[Stillinger-Weber (force field)] Hg4SSe2Te in R3m: volume = 28.6 Å³/atom
[LDA] In2AlAs2Bi in Imm2: volume = 28.9 Å³/atom